Task: estimate the GGA-PBEsol result for monoclinic Ru4Al7In5 (space group Cm, monoclinic).
Answer: incompressibility 107 GPa

Q: What does r²SCAN give for rhombohedral InAl4P2As3 (space group R3m, rhombohedral)?
A: The lowest ω_opt(Γ) (< 0 if imaginary) is 44.74 cm-1, the mean phonon thermal conductivity κph at a temperature of 300 K is 27.43 W m⁻¹ K⁻¹, the κL (⊥ c, 300 K) is 35.93 W m⁻¹ K⁻¹ and the mean κ_lat of the monoisotopic crystal at T = 300 K is 27.45 W m⁻¹ K⁻¹.

Q: What does r²SCAN give for trigonal K2PbSnP2 (space group P3m1, trigonal) (remark: without LO-TO splitting)?
A: The maximum zone-center phonon frequency (no LO-TO splitting) is 301 cm-1.

Task: estimate the PET-OMat-S (machine-learned potential) result for cubic CrCo3 (space group Pm-3m, cubic) (keeping the CrPd3 lattice).
Answer: ω_max(Γ) of the simulation cell 96.40 cm-1